[DFT-r2SCAN] K4YAc3O8 (R-3m): electron effective mass = 0.45 electron masses
[DFT-r2SCAN] Ca5Al2Ge2N8 (Pbcn): electron effective mass = 0.38 electron masses
[r²SCAN+U] Rb2Ni3PdF12 (R-3m): electron effective mass = 7.80 electron masses
[r²SCAN+U] Co2TeO3 (C2/c): electron effective mass = 0.79 electron masses